Simulation summary

reaction RhCp(CO)* → Rh(CO)* + (Cp)* on Rh(111) by rev-vdW-DF2 (remark: DFT didn't follow the whole path) => breaking Rh-C bond distance at the TS 2.14 Å, transition-state imaginary-mode wavenumber with immobile slab atoms, sign dropped 71 1/cm, total net Bader charge of the adsorbed species in the TS geometry -0.09 e, ΔZPE‡ (forward) 0.00 eV